First-principles data

TiIn3 (I4/mmm) by r²SCAN => volume 21.0 Å³/atom
Cu2Fe3Sb(PO4)6 (P1) by HSE => calculated band gap 2.87 eV
B2 Ir5 Mg3 (P4/mbm) by r²SCAN => wavelength (dip in reflectance) 530 nm, reflectance (dip in reflectance) 39 %
Fe8 Hf3 Mg1 (R3m) by r²SCAN => log moment slope with log volume 1.09, hydrostatic bulk modulus 134 GPa